* Cu₂GaAlO₄ (P3̄m1), -3% equibiaxial strain in (0001): WC average electron effective mass 0.52 m0